DFT results

Calculations on gaseous GeH2(OMe) (name: dihydrido(methoxo)germanium) with binary-encounter-Bethe (BEB) theory on Hartree-Fock orbitals with an ωB97M-V threshold (remark: not checked against measurements) yield a total electron-impact ionization cross section at 70 eV of 8.33 Å², a total electron-impact ionization cross section at 100 eV of 8.08 Å², a total electron-impact ionization cross section at 200 eV of 6.38 Å², a total electron-impact ionization cross section at 500 eV of 3.73 Å² and a total electron-impact ionization cross section at 1000 eV of 2.26 Å².
Calculations on substitutional In at the Nb site 4.1 Å below the Si-terminated NbSi2(10-12) surface with rev-vdW-DF2 (remark: this method missed its lab check on pure metals) yield an E_subst for In replacing Nb, with μ(In) = E(InH3, gas) − (3/2)E(H2, gas) and μ(Nb) = E(solid Nb) per atom of 2.07 eV.